LaPdPt3B (P6/mmm) | DFT-r2SCAN | shear modulus μ 68 GPa | Young's modulus of elasticity 181 GPa